Calculated properties

HSE06 on r²SCAN+rVV10 geometries run on Lu-doped rocksalt Al0.75Sc0.25N with 2.08% of the cation sites substituted, unstressed, disorder represented by a single Al35Sc12LuN48 quasirandom cell (remark: the same calculation in r2SCAN+rVV10 missed its lab check) finished: total energy difference with respect to the wurtzite phase = 165.4 meV per formula unit
DFT (PBEsol) run on cubic (zinc blende) Al0.67Sc0.33N with 8.33% cation substitution by Ca and 8.33% anion substitution by O, unstressed, disorder represented by a single Al28Sc16Ca4N44O4 quasirandom cell (remark: not checked against measurements) finished: total energy difference with respect to the wurtzite phase = 134.0 meV per formula unit